First-principles data

the Si diffusion step along the Si(I)-O-Si(IV) linkage at the Si(110)-SiO2 boundary strained by +1.7% (structure A, across 28, 150° Si-O-Si angle) was studied in HSE06 (VASP, on a learned potential's structure, mesh: 2), where its total-energy change for the migration step equals 1.14 eV.